Computed values

| Compound | Space group | System | measured | Theory | Remark | Result |
|---|---|---|---|---|---|---|
| V₁₆N₁₇ | P1 | - | - | r²SCAN | - | shear elastic modulus 234 GPa; Young's modulus 567 GPa |
| PbCd2HfO6 | R3 | - | - | r²SCAN | - | E_f -1.9 eV per atom |
| AlIrCl₆ | C2 | - | - | r²SCAN | - | ε_elec from r2SCAN 3.71 |
| Cd₂Nb₂O₇ | Ima2 | - | - | GGA-PBEsol | - | net magnetization 0.0 μB/atom |
| NbSeS | Pnma | - | - | r²SCAN+rVV10 | the magnetic order is undecided | maximum local magnetic moment 0.46 μ_B; saturation magnetisation μ_0M_s 0.15 T; unsigned degree of spin polarisation at E_F 68 %; energy change from FM to the most stable non-FM ordering 0.0 meV per magnetic atom |
| Zn2I3Br | Cmc21 | (130) surface | - | r²SCAN | - | surface energy σ 0.1 J/m2 |
| Ac₂MgIr | Fm-3m | - | - | r²SCAN+rVV10 | - | shear elastic modulus 14 GPa; Young's modulus 39 GPa |
| Cu13Ta6Nb6O36 | C2/m | - | - | r²SCAN | - | E_f -2.2 eV per atom |
| Ca₆Bi₂S₉ | P-31m | - | - | G0W0 from r²SCAN (with r²SCAN's spin-orbit coupling added) | - | theoretical min. direct gap (G0W0, incl. SOC) 2.65 eV; theoretical difference between the direct and fundamental band gaps (G0W0+SOC) 0.00 eV |
| TiAsTe₄ | Cm | - | - | r²SCAN+D4 | - | E_f -0.4 eV per atom |
| Pd2HfGa | P63/mmc | (20-21) surface | - | GGA-PBEsol | - | surface energy σ 1.9 J/m2 |
| Pt₃Ge | I4/mcm | (101)-oriented surface | - | r²SCAN | - | r²SCAN adsorption energy of H -0.61 eV; CH₃ adsorption energy (r2SCAN) 0.33 eV; r2SCAN adsorption energy of H relative to that of CH₃ -0.94 eV |
| cubic SrF₂ | Fm-3m | - | density = 4.2 g/cm³, cohesive energy = 367.1 kcal/mol | r²SCAN | - | ρ_calc 4.30 g/cc; energy above the lowest-energy combination of other phases -871 meV per atom; cohesion energy 5.41 eV per atom |
| NiIrP₆ | Pmmn | He interstitial | - | r²SCAN | - | He–host binding energy for a single guest atom -0.13 eV; ΔV_rel(He_i) 0.8 Å^3; net spin moment change of the simulation cell after inserting one helium atom 0.01 μ_B |
| Sc₂Co₃Ge | P6₃/mmc | - | - | r²SCAN | - | shear elastic modulus 71 GPa; Young's modulus 181 GPa |
| Mg₃CrN₄ | I-42m | Li at the Mg position | - | the study of a defect (r²SCAN+rVV10, along one configuration coordinate) | - | Huang-Rhys factor of the defect 5.9 |
| La₃ZnAlSeS₆ | P6₃ | - | - | r²SCAN+rVV10 | - | shear elastic modulus 29 GPa; Young's modulus 75 GPa |
| ThMgAl₄₄Si₁₄ | P4/m | - | - | r²SCAN | - | E_f 0.1 eV per atom |
| Na₇Mg₈CdOF₂₃ | Pm | - | - | HSE | - | theoretical bandgap energy 5.3 eV |
| CoNbO4 | I41md | - | - | r²SCAN | - | net magnetization 0.0 μB/atom |
| VSbO₅ | P2₁2₁2₁ | - | - | r²SCAN | - | incompressibility 71 GPa |
| chalcopyrite LiInS₂ | - | - | - | r²SCAN+rVV10 | - | E_f -1.1 eV per atom |
| Sm(CN₂)Cl | P2₁/m | - | - | the study of doping limits (r²SCAN, against HSE06's band edges) | - | n-type doping limit below the conduction band minimum 0.59 eV; p-type Fermi-level pinning energy above the valence-band maximum 1.98 eV |
| Ba₂Bi₂O₅ | P-3 | - | - | r²SCAN+rVV10 | - | E_f -2.0 eV per atom |